Computed values

amorphous SiO2 with 4.1 OH per nm², reaction O-H* + Hf(OiPr)4 → O-Hf(OiPr)3* + iPrOH (Hf(OiPr)4 = tetraisopropoxohafnium), 1.45 nm² cell
functional: r2SCAN+rVV10
remark: one patch of a glass that a learned potential made; the slab has a lower form
H-O distance at the transition state (a bond that the reaction forms): 1.31 Å
Hf-O distance at the transition state (a bond that the reaction forms): 2.34 Å
O-H distance at the transition state (a bond that the reaction breaks): 1.12 Å
Hf-O distance at the transition state (a bond that the reaction breaks): 2.19 Å
lower bound on the transition state's imaginary frequency: 239 cm-1
zero-point correction to the transition-state energy (relative to the separated reactants): 0.00 eV

WF6 + bare rutile SnO2(110) system, adsorbed as the whole molecule, 0.78 per square nanometre
functional: r2SCAN+rVV10
remark: partly dissociated, with a bond stretched by over 18%
net Bader charge on the adsorbate: -0.24 e
vacuum level shift on adsorption: 0.49 eV

Ga1 N1, zinc atom occupying a gallium lattice site, spin-1/2 center with charge 0, near-Cs symmetry
functional: r2SCAN on HSE06 geometries
net spin on all the Ga atoms: -0.03 electrons
net spin on all the N atoms: 1.00 electrons
net spin on all the Zn atoms: 0.03 electrons

bare Mo(110), reaction AlMe3 → AlMe2* + Me* (AlMe3 = trimethylaluminium), 1.12 nm² cell
functional: optB88-vdW//r2SCAN+rVV10
remark: r2SCAN+rVV10 missed its lab check on barriers; a lower path may exist
transition-state energy (relative to the separated reactants): -1.73 eV